According to r²SCAN+D3(BJ), an atomically thin sheet of In₅Ga₃Te₄Se₄ (No. 8) (1L) has a mean electron effective mass of 0.32 m_e.

At the HISS level, a sheet of BiSbSeTe2 (Cm) (2 layers) shows a mean electron effective mass of 0.10 m_e.

According to SCAN+rVV10, Cs₂Fe₂I₅Br (No. 8) (remark: doubtful) has a mean electron effective mass of 6.01 m_e.

At the MGGAC level, Al₂S₂Se (No. 12) shows a mean electron effective mass of 0.66 m_e.

According to r²SCAN+D3(BJ)-ATM, Rb₂CdF₂Cl₂ (No. 139) has a mean electron effective mass of 0.49 m_e.

At the rev-vdW-DF2 level, an atomically thin sheet of CdAlCl₄ (No. 2) (1L) shows a mean electron effective mass of 1.01 m_e.

According to DFT (LDA), rubidium silanide (No. 11) has a mean electron effective mass of 0.63 m_e.

According to DFT-PBEsol, a sheet of In2Si2TeS5 (remark: doubtful) has a mean electron effective mass of 0.54 m_e.

According to DFT-PBEsol, AgBS₂ (No. 4) has a mean electron effective mass of 1.46 m_e.

According to DFT-HSE06, CdGaAsS (No. 160) has a mean electron effective mass of 0.09 m_e.

According to SG4, MgBePbGeP₄ (No. 82) has a mean electron effective mass of 0.31 m_e.

At the GLLB-SC level, MgHgTe2 (Pmn21) shows a mean electron effective mass of 0.12 m_e.